Computed values

(10-15) grain boundary in Ru with C in hole 1 and O in hole 2 and C for its tight atom by r2SCAN (on a learned potential's structure, mesh ang: 32) → per-defect segregation energy -1.41 eV, interfacial energy of the grain boundary -0.0935 J m⁻²